the indium gallium telluride In5Ga3Te8 [P3m1, no. 156] was studied in PET-OMAD-S+D3(BJ) (machine-learned potential) (remark: without LO-TO splitting), where its highest zone-center phonon equals 277 cm⁻¹.
the Y-Fe-In compound Y3FeIn5 [P-62m, no. 189] was studied in DFT (PBEsol) (remark: not the ground state), where its bulk modulus equals 75 GPa.
the nickel telluride Ni3Te4 [R-3m, no. 166] was studied in PET-OMAD-S (machine-learned potential), where its volume equals 19.7 Å³ per atom.
Within PET-MAD-S 1.6+D3(BJ) (machine-learned potential), Bi6S2Te7 [C2/m, no. 12] (biaxial ε∥ = -3%, (100) plane) is found to have an energy relative to the unstrained cell of 10.44 meV/atom and a mean in-plane stress, positive in tension of -0.845 GPa.